Computed values

With r2SCAN+rVV10, we obtain for the band of the O-H stretch of hydrogen-bonded OH bonded to Si (the higher in wavenumber of 2 such; one mode per cell) at the reacting site after the step O-H* + SiMe3(NMe2) → O-SiMe3* + HNMe2 on α-quartz SiO₂(0001) surface with 9.7 geminal silanols/nm² (slab model with a cell area of 1.4 nm²) (remark: the product may have lower forms) a mean length of the stretching bonds of 0.975 Å, a Cartesian force constant between the bond's two atoms (along the bond) of 43.1 eV/Å² and a hydrogen-bond length from H to O of 1.81 Å.